r2SCAN meta-GGA predicts that La3ScO6 [Cmc21] has a conduction-band effective mass along a of 0.95 m_0, an effective mass of electrons along the crystallographic b axis of 1.4 m_0 and an effective electron mass in the c direction of 2.2 m_0.
r2SCAN+SOC predicts that LiBC2O4F2·2H2O [No. 14] has a valence-band spin splitting of 0.00 meV, a valence-band spin-splitting coefficient α of 0.00 eV Å, a spin-orbit-induced spin splitting in the conduction band of 0.00 meV and a conduction band spin splitting parameter αc of 0.00 eV Å.